Computed values

the (100) BiIn2Te4 surface (No. 87) was studied in RPBE (remark: on (100), C next to Bi, O to Bi and In), where its barrier to splitting gaseous CO2 in RPBE equals 2.34 eV and its transition-state energy for splitting CO2 in RPBE equals 2.34 eV.